Simulation summary

baddeleyite-type hafnium dioxide, V_O-La_Hf associate, charge -2, spin 1/2, on the O site with 3 Hf at a mean 2.08 Å, about C1 symmetry, nucleus: O with 3 Hf at 2.05 to 2.10 Å, 3.7 Å from the atom with the most spin; HSE06; site-projected net spin of p character (PAW sphere): 0.017 electrons
amorphous SiO2 with 4.1×10¹⁴ OH/cm², reaction O-H* + SiH3(NSi2H6) → O-SiH2(NSi2H6)* + H2, 1.45 nm² cell; r2SCAN+rVV10 (remark: one patch of a glass that a learned potential made; the slab has a lower form); H-H separation at the saddle point (bond formed in the reaction): 1.21 Å; Si–O separation at the saddle point for the bond that forms: 1.80 Å; H–O separation at the saddle point for the bond that forms: 1.12 Å; shorter of the two scissile oxygen–hydrogen bond distances at the transition state: 1.07 Å; oxygen–hydrogen distance in the transition state for the longer of the two such bonds broken in the reaction: 1.27 Å; Si–H separation at the saddle point for the bond that breaks: 1.69 Å